## elementary step CH$_{3}$CH$_{2}$I* → CH$_{2}$CH$_{2}$I* + H* on Br-covered Mo(110) with 5.3 preadsorbed Br atoms per nm², 1.12 nm² surface supercell
harmonic transition-state theory on r²SCAN+rVV10//rev-vdW-DF2 results
remark: the same calculation in rev-vdW-DF2 missed its lab check on clean surfaces' barriers; the layer rearranges into a higher form than its reference, and a lower one may exist; an adsorbed state may be short-lived; the saddle is mainly another motion than the bond's breaking; further bonds break past the saddle
log10 k$_{b}$ (s⁻¹ per site, unit coverages) at 300 °C: 10.7

## N dangling bond (backed by two Si) with added F near the interface of Si$_{3}$N$_{4}$ on the polar faces of Al$_{0.25}$Ga$_{0.75}$N, 4.6 Å from the N-face Al$_{0.25}$Ga$_{0.75}$N (000$\bar{1}$) interface (interface 2) into the amorphous Si$_{3}$N$_{4}$
HSE06 results
remark: one site in one model; the defect moves or rebonds away from this site; this method missed its lab check
isotropic N-14 hyperfine coupling constant of the atom with the largest spin density, charge state +1: 28.1 MHz